DFT results

formula; symmetry; observed; theory; remark; result
magnesium aluminate; P21/m; "MgAl2O4 (Fd-3m): cohesive energy = 6.101 eV per atom; MgAl2O4 (spinel, Fd-3m): density = 3.58 g/cm³ (transparent ceramic)"; r2SCAN; -; "mass per unit volume 2.80 g/cm3; E_coh 6.05 eV/atom"
nickel aluminate; R-3m; -; r2SCAN+U+rVV10; -; V/N 10.7 Å³/atom
GaIr2Mn3Ni6Sc6; P-3m1; -; r2SCAN; -; calculated E_g 0.00 eV
PdPt9; P-6m2; -; r2SCAN; the magnetic order is undecided; "site magnetic moment (max.) 0.24 Bohr magnetons; spontaneous magnetization 0.15 T; unsigned degree of spin polarisation at E_F 12 %; energy gain of the FM state over the most stable alternative spin configuration 1 meV per magnetic atom"